Computed values

Q: What does WC give for AuCuSnBi in P3m1?
A: The calculated band-gap energy is 0.00 eV.

Q: What does GLLB-SC give for GeSiO4 in C2 (+4.5% uniaxial strain along [001], other dimensions held)?
A: The calculated band-gap energy is 7.56 eV.

Q: What does GW (G₀W₀@PBEsol) give for cubic barium titanate (+2% (111) biaxial strain, out-of-plane dimension fixed)?
A: The calculated band-gap energy is 2.86 eV.
In experiments on unstrained BaTiO3 (Pm-3m), the band gap is 3.41 eV (thermal gap from high-temperature equilibrium conductivity (above 600 C), conductivity minimum vs PO2).

Q: What does PBE give for phenacite-type germanium nitride?
A: The calculated band-gap energy is 2.21 eV.